compound; space group; system; method; remark; result
barium magnesium arsenide (Ba2MgAs2); Cmc21, #36; -; r2SCAN meta-GGA; -; hole mass (harmonic mean over directions) 0.459 m_e
SnSi3As4S4; P1; -; rev-vdW-DF2; -; volume 24.1 Å³/atom
iridium germanide (Ir3Ge); I4/mcm, #140; neutral Ge vacancy (V_Ge), 32-atom cell, Ir-rich; GGA-PBEsol; -; formation energy 2.97 eV
rock salt TaC; -; Cr-for-Ta substitution (Cr_Ta), 1 in 16; GGA-PBEsol; doubtful; net spin moment of the cell 1.372 μB